{"formula": "W(CO)6 adsorbed on TiN(111), with a full layer of NH in the places of the next N", "case": "coverage 1.08 per nm², intact", "xc": "r2SCAN+rVV10", "remark": "an idealized termination", "shortest nonbonded distance from adsorbate O to surface H [Å]": 2.44}